r²SCAN run on Sr2Pd2Ga (100) (Fdd2, no. 43), 10.1 Å thin film finished: average DOS within approximately ±0.2 eV of the Fermi level = 0.662 states/eV per atom
GGA-PBEsol run on Mg2ScBiO6 (R3, no. 146), antimony-for-bismuth substitution (SbBi), site fraction 1/4 finished: energy of substitution = -2.3 eV
PET-MAD-S 1.6 (machine-learned potential) run on Y5PdAl4 (P4/mmm, no. 123) finished: lowest Γ-point phonon frequency excluding acoustic modes (imaginary reported as negative) = 52.09 1/cm
r²SCAN run on Pb6S2SeTe3 (C2/m, no. 12) (remark: doubtful) finished: me* = 0.16 m_0
SevenNet-l3i5 (machine-learned potential) run on Pd4Cu3Sn2 (C2/m, no. 12) finished: cell volume per atom = 15 A^3/atom
DFT-LDA run on γ-Mg2GeO4, palladium-for-germanium substitution (PdGe), site fraction 1/8 finished: theoretical widest gap in the density of states around EF = 1.946 eV, theoretical highest occupied to lowest unoccupied eigenvalue gap = 0.000 eV; vs experiment: Mg2GeO4 (spinel, Fd-3m): optical gap = 5.1 eV (film, spectroscopic ellipsometry)
GGA-PBEsol run on Rh2AgSn4 (R-3m), (10-11) surface, 7.3 Å film finished: average DOS within approximately ±0.2 eV of the Fermi level = 0.529 states/eV per atom
HSE run on wurtzite-derived Mg2SbN3 (Cmc21), (110) surface, 10.2 Å film finished: theoretical energy band gap = 2.4 eV
HSE12s run on RbMgBO3 (P2_13, no. 198), neutral lithium at an interstitial site (Li_i), simulation box of 24 atoms finished: theoretical widest gap in the density of states around EF = 4.761 eV, theoretical highest occupied to lowest unoccupied eigenvalue gap = 0.906 eV, total spin moment ms of the cell = 1 μ_B, maximum atom-resolved spin moment = 0.093 μ_B
r²SCAN run on MgPt4Ni2Pd2 (Imm2, no. 44) finished: average DOS within approximately ±0.4 eV of the Fermi level = 0.751 states/eV per atom, spin polarization near the Fermi level = -29.73 %, maximum atom-resolved spin moment = 1.025 μ_B
r²SCAN run on IrCoGa2 (Fm-3m) finished: average DOS within approximately ±0.4 eV of the Fermi level = 0.377 states/eV per atom, spin polarization near the Fermi level = 19.95 %, maximum atom-resolved spin moment = 1.052 μ_B
HSE run on FeSeS (P2_1/c, no. 14), chlorine-for-sulfur substitution (ClS), site fraction 1/8 finished: energy of substitution = 1.4 eV
r2SCAN+rVV10 run on BaPdO3 (11-20) (P6_3mc, no. 186), 8.5 Å thin film finished: electron affinity = 4.0 eV
HSE06+D3(BJ) run on NbW3S6Se2 (Imm2, no. 44), molybdenum-for-tungsten substitution (MoW) (next to 6 S), site fraction 1/6 (remark: doubtful: it includes the strain energy of another functional's geometry) finished: energy of substitution = -0.2 eV
HSE run on La2MnIr3Si4 (C222, no. 21) finished: average DOS within approximately ±0.4 eV of the Fermi level = 0.453 states/eV per atom, spin polarization near the Fermi level = 1.85 %, maximum atom-resolved spin moment = 4.071 μ_B
GGA-PBEsol run on LaRh2PtB (P2/m), Hf substituting for La, 1 in 6 finished: average DOS within approximately ±0.4 eV of the Fermi level = 0.313 states/eV per atom
r²SCAN run on CoGa2Al6 (P31m, no. 157), neutral antisite aluminum on the gallium sublattice (AlGa), simulation box of 54 atoms finished: average DOS within approximately ±0.4 eV of the Fermi level = 0.270 states/eV per atom
PET-OMat-S (machine-learned potential) run on TaNb2W2Mo (Cmmm, no. 65) finished: K0 = 226 GPa
MACE-MPA-0 (machine-learned potential) run on Mg2Si (P4/nmm, no. 129), neutral oxygen at an interstitial site (O_i), supercell of 24 atoms, under magnesium-rich conditions finished: formation energy = -4.0 eV
PBEsol+SOC run on MnAlSi (Pnma), (010) surface, 4.5 Å film (remark: doubtful) finished: surface formation energy = 2.6 J/m²
GGA-PBEsol run on RuGa2Al6 (P31m, no. 157), neutral vacant gallium site (VGa), simulation box of 27 atoms finished: average DOS within approximately ±0.4 eV of the Fermi level = 0.363 states/eV per atom
MACE-MPA-0 (machine-learned potential) run on Ti4TaRu5 (P4/mmm, no. 123) finished: cell volume per atom = 15 A^3/atom
r²SCAN run on Fe13Ir3 (P4/mmm, no. 123) finished: average DOS within approximately ±0.4 eV of the Fermi level = 0.541 states/eV per atom, spin polarization near the Fermi level = -33.22 %, VRH shear modulus G = 93.20 GPa, E_VRH = 242.9 GPa, c11 = 287.0 GPa, c12 = 167.2 GPa
PET-OMAD-S (machine-learned potential) run on TaWMo2Ge4Si4 (Imm2, no. 44) finished: shear sound speed (polycrystalline) = 3.841 km s⁻¹, elastic-constant Debye temperature TD = 519.6 K